formula, functional, remark, reaction free energy at 200 °C with each gas at 1 bar [eV], reaction free energy at 300 °C with each gas at 1 bar [eV], reaction free energy at 400 °C with each gas at 1 bar [eV]
"deposition of MoSi2(s) from Mo(PF3)6(g) and 2 SiH4(g), releasing 6 PF3(g) and 4 H2(g)", r²SCAN+rVV10//rev-vdW-DF2, "this method missed its lab check, putting depositions too far uphill", -2.91, -3.93, -4.95